We ran DFT-r2SCAN on Cu2Al9 (space group P21/c) and found that its a is 6.160 Å, its b is 6.268 Å, its c is 8.889 Å, its density is 3.614 g/cm³, its nearest-neighbor distance averaged over all atoms is 2.489 Å and its lattice angle β of the conventional cell is 97.89 deg.
We ran PET-OMat-S (machine-learned potential) on tetragonal FeNb5 (space group P4/mmm, #123) and found that its elastic modulus C44 is 17.63 GPa, its Voigt-Reuss-Hill Poisson ratio ν_VRH is 0.428, its longitudinal sound velocity v_l (polycrystalline) is 5.113 km s⁻¹, its polycrystalline transverse sound velocity is 1.815 km s⁻¹ and its Debye temperature from elastic wave velocities is 238.3 K.